Calculated properties

DFT (PBEsol) run on GaIn₂Fe₁₃ (space group Amm2, orthorhombic) finished: net moment = 1.88 μB per atom